{"compound": "MoO₂Cl₂ adsorbate on tetragonal MoSi₂(112) (Si termination) precovered with CH₃ at 6.5 nm⁻²", "system": "1.24 nm² cell", "method": "rev-vdW-DF2", "remark": "the surface itself rearranges; the layer rearranges into a higher form than its reference, and a lower one may exist; it may split as it lands; the layer has a lower arrangement that the search missed; may include a further rebuilding of the surface", "nearest surface Si distance from adsorbate Mo [Å]": 2.52, "shortest Mo-Mo bond length at the adsorbate/surface interface [Å]": 3.05, "nearest surface Si distance from adsorbate Cl [Å]": 2.25, "nearest surface Si distance from adsorbate O [Å]": 1.74, "nearest surface Mo distance from adsorbate O [Å]": 2.11, "largest Mo-Cl bond length inside the adsorbate [Å]": 2.56}